DFT results

compound & system & functional & highest Cl Hirshfeld spin population & Hirshfeld spin population on the tetrahydrofuran ligand \\
\hline
gaseous NbCl5(thf)⁻ & doublet, anion of: pentachloro(tetrahydrofuran)niobium & ωB97X-D3(BJ) & 0.07 & 0.02 \\